Calculated properties

orthorhombic antimony selenide iodide (SbSeI) [Pnma], F(i) (q = 0) defect, 24-atom cell, from the pure elements | r2SCAN+D3(BJ) | defect formation energy: -1.66 eV
monoclinic Al2 Ga3 In1 N6 [Cm], V(Al) (q = 0) defect (site 2 of 2), 36-atom cell, from the pure elements | GGA-PBEsol | defect formation energy: 9.32 eV
hexagonal Ga2 In1 P3 [P6_3mc], V(Ga) (q = 0) defect (site 1 of 2), 36-atom cell, from the pure elements | PET-MAD-S 1.6 (machine-learned potential) | defect formation energy: 4.65 eV
Ba2AlTaO6 [P4/mmm], neutral Al vacancy, 40-atom cell, from the pure elements | MACE-MPA-0 (machine-learned potential) | defect formation energy: 8.50 eV